When a substitutional Nb impurity at the Ta site in TaWS3Se (P3m1) (1/4 substitution) is calculated with MACE-MPA-0 (machine-learned potential) (remark: doubtful: it includes the strain energy of another functional's geometry), the energy of substitution is -0.1 eV.
We ran HSE on a substitutional Pb impurity at the Sc site in ScZnInO4 (R3m) (1/4 substitution) (remark: doubtful: the moment doesn't fit the electron count, so bands are partly filled on this k-mesh) and found that its computed max. energy gap near EF is 1.254 eV, its computed energy gap between occupied and unoccupied states is 0.000 eV, its total spin moment ms of the cell is 0.743 Bohr magnetons and its largest on-site spin moment is 0.152 Bohr magnetons.
When GePbSi2C3Sn (Pm) is calculated with PBE+D3(BJ) (remark: doubtful: it includes the strain energy of another functional's geometry), the formation energy is 0.6 eV/atom.
When the (1 1 0) surface of TiMoSi4 (F222) (4.1 Å thick film) is calculated with GGA-PBE, the N(E) within ~0.2 eV of EF is 0.499 states/eV per atom.
We ran GGA-PBE on a neutral O-site vacancy (6-fold site) in Ba2HgZnO4 (P4/mmm) (+2% biaxial strain in the (001) plane of the ordered structure, 32-atom supercell, referenced to the pure elements) and found that its E_form is 3.2 eV.
When MgAlInS4 (Imma) is calculated with DFT-LDA (remark: doubtful: it includes the strain energy of another functional's geometry), the energy of mixing ΔE_mix (reference states: MgIn2S4 and MgAl2S4, both in space group Fd-3m) is 14.39 meV per atom.
We ran r2SCAN+rVV10 on a freestanding sheet of SnSTe (P3m1) (1-layer-thick film) (remark: doubtful) and found that its workfunction is 5.7 eV.
We ran GGA-PBE on HfTiC (Cmmm) and found that its B0 is 180 GPa.
We ran GGA-PBEsol on the (110) surface of GaSnTe2 (P4/mmm) (12.2 Å film) and found that its N(E) within ~0.2 eV of EF is 0.441 states/eV per atom.
We ran MS2 on Ge2Ti2Te5 (P-3m1) and found that its N(E) within ~0.4 eV of EF is 0.612 states/eV per atom.
We ran GGA-PBE on the (0 1 0) surface of SrCaPt2Cd (Imm2) (8.8 Å thick film) (remark: doubtful: it includes the strain energy of another functional's geometry) and found that its surface energy is 0.8 J/m^2.
We ran GGA-PBEsol on Ag3Au3In2 (Pmm2) and found that its crystal density is 13.10 g/cm^3, its average nearest-neighbour interatomic distance is 2.864 Å, its cell length a is 3.022 Å and its average distance between Au and its 10 nearest neighbours is 2.930 Å.
When Al5P3As2 (Imm2) is calculated with r²SCAN, the computed bandgap energy is 1.8 eV.
When a neutral Pb-site vacancy in SnPbSi6 (R3m) (32 atoms/cell) is calculated with DFT-LDA, the total spin moment ms of the cell is 0.000 Bohr magnetons and the largest on-site spin moment is 0.000 Bohr magnetons.
When the (11-20) surface of ScVNO (R3m) (7.5 Å thick film) is calculated with GGA-PBEsol (remark: doubtful), the N(E) within ~0.2 eV of EF is 0.688 states/eV per atom.
We ran GGA-PBEsol on the (11-20) surface of TiCuAl3 (P3m1) (6.2 Å thick film) and found that its workfunction is 4.3 eV.